Computed values

## the reaction Ir(CH2CHCH2)(CO)* → Ir(CH2CHCH2)* + CO* on Ir(211)
rev-vdW-DF2 results
iridium-carbon distance in the activated complex (bond being broken): 2.38 angstrom
rigid-slab imaginary frequency at the first-order saddle point, given as a positive number: 180 1/cm
net Bader charge of the adsorbate at the transition state: -0.01 e
change in forward activation energy on including zero-point energy: 0.03 eV

## InGaZnO4 in a low-density amorphous state at 4.75 g/cm³, O atom (bonded to 3 In and 1 Zn; 2.79 Å from the defect) at interstitial H (charge -1; as H on metal; nearest metals Ga at 1.7 Å, In at 2.0 Å, In at 2.4 Å, In at 3.2 Å and Ga at 3.4 Å)
r2SCAN meta-GGA results
remark: not checked against measurements; a learned potential made the glass; usually not the lowest form at this charge; without the cell's charged background, about 0.2 eV higher per unit of positive charge; with the core hole its sign may differ
ΔEB(O 1s, initial state) with respect to the pristine-film O average: 0.21 eV
initial-state O 1s core-level binding energy shift relative to the same atom in the defect-free structure: -0.33 eV